BaHfP2O8 (space group C2/m), -1.5% uniaxial strain along [001]; DFT-PBEsol; volume per atom 14.7 Å^3/atom
CaMnRhP2 (space group I-4m2, No. 119), under uniaxial strain of +1% in the [100] direction; DFT-r2SCAN; unit cell dimension c 9.825 Å; crystal density 5.577 g/cm3; average nearest-neighbour interatomic distance 2.443 Å; shortest bond length from Mn to its first coordination sphere 2.277 Å; longest Mn bond length in the first coordination shell 2.296 Å; average lateral strain -0.325 %